First-principles data

## Co6Cu (R-3m, No. 166), -2% biaxial strain parallel to (0001)
DFT (PBEsol) results
total magnetic moment per atom: 1.34 Bohr magnetons per atom